Simulation summary

Q: What does RPBE//rev-vdW-DF2 give for O adatom on Rh(111) precovered with 4.0 CHC per nm² (supercell area of 1.01 nm²) (remark: the same calculation in rev-vdW-DF2 missed its lab check on clean surfaces; the surface itself rearranges)?
A: The ΔE$_{form}$ (ref. H$_2$O(g) and H$_2$(g)) is 0.87 eV and the adsorption energy difference from the bare surface (positive if weaker) is 0.26 eV.

Q: What does r²SCAN+rVV10//rev-vdW-DF2 give for TiNF adsorbed on the N/Ti termination of TiN(100) (remark: the same calculation in rev-vdW-DF2 missed its lab check)?
A: The formation energy taking Ti(s), HF(g), NH$_3$(g) and H$_2$(g) as the reference states is -1.82 eV.

Q: What does DFT (r2SCAN) give for F_O in amorphous Ga-Zn oxide (Ga:Zn = 1:5) (on O site, pre-defect bond distances 1.84 Å to Ga and 1.96/2.06/2.15 Å to Zn, E$_C$ − E$_F$ = 0, w.r.t. ½F$_2$ and ½O$_2$) (remark: a learned potential made the glass; not checked against measurements; one site in one model)?
A: The formation energy in charge state +1 is -0.63 eV.

Task: estimate the optB88-vdW//rev-vdW-DF2 result for the SiN(CH$_3$)$_2$ adsorbate on Mo(321) (remark: the same calculation in rev-vdW-DF2 missed its lab check).
Answer: formation energy referenced to gas-phase CH$_4$, NH$_3$, SiH$_4$ and H$_2$ -0.83 eV

Task: estimate the RPBE//rev-vdW-DF2 result for SiH$_2$N(CH$_3$)$_2$* on Si-terminated Mo$_3$Si(110) (remark: the same calculation in rev-vdW-DF2 missed its lab check).
Answer: formation energy referenced to gas-phase CH$_4$, NH$_3$, SiH$_4$ and H$_2$ 1.23 eV

Task: estimate the HSE06 (relaxed in HSE06) result for interstitial F in amorphous In-Ga-Zn-O with an In:Ga:Zn atomic ratio of 1:1:2 (fluoride site at q = -1, bond lengths F–Zn 2.27 Å, F–In 2.29 and 2.31 Å, Fermi level at the CBM, relative to ½F$_2$) (remark: a learned potential made the glass; not checked against measurements; one site in one model).
Answer: formation energy in charge state -1 -3.19 eV

Task: estimate the r²SCAN+rVV10//rev-vdW-DF2 result for NH$_2$ adsorbed on the Ni/Si termination of NiSi(111) (remark: the same calculation in rev-vdW-DF2 missed its lab check).
Answer: ΔE$_{form}$ (ref. NH$_3$(g) and H$_2$(g)) -1.20 eV

Q: What does rev-vdW-DF2 give for PO adsorbed on Al/Sc-terminated Al3Sc(111) (remark: this method missed its lab check)?
A: The E$_f$ [H$_2$O(g)/PH$_3$(g)/H$_2$(g) reference] is -1.44 eV.

Q: What does DFT (r2SCAN) give for amorphous gallium zinc oxide (Ga:Zn = 1:1 in atomic ratio) with interstitial fluorine (site where it relaxes to a fluoride ion in the -1 charge state, d(F–Zn) = 1.95, 1.97, 2.43 Å, E$_F$ = E$_C$, μ_F = ½E(F$_2$)) (remark: a learned potential made the glass; not checked against measurements; one site in one model)?
A: The formation energy in charge state -1 is -3.55 eV.

Task: estimate the hybrid DFT (HSE06) result for a Si vacancy near the Si$_3$N$_4$/Si(001) interface (2.5 Å past interface 2 into silicon, position bonded to 4 Si, electron chemical potential at the Si VBM, atomic chemical potential from Si) (remark: one site in one model; includes a wider rearrangement of the stack; not converged with the cell's size; not checked against measurements).
Answer: defect formation energy in charge state -1 2.50 eV

Task: estimate the DFT (r2SCAN) result for F on O's site in amorphous In-Ga-Zn oxide (In:Ga:Zn = 5:1:3) (at an O site originally bonded to Ga at 1.79 Å, Zn at 1.88 Å, In at 2.10 Å, Fermi level at the conduction band minimum, against ½F2 and ½O2) (remark: a learned potential made the glass; not checked against measurements; one site in one model; in a larger cell the conduction band may take its electrons; includes a lasting rearrangement of the glass).
Answer: formation energy in charge state -1 1.06 eV

Task: estimate the RPBE//rev-vdW-DF2 result for RhF$_2$ adsorbed on the Al/Rh termination of RhAl(110) (remark: the same calculation in rev-vdW-DF2 missed its lab check).
Answer: formation energy relative to Rh(s), HF(g) and H$_2$(g) 0.06 eV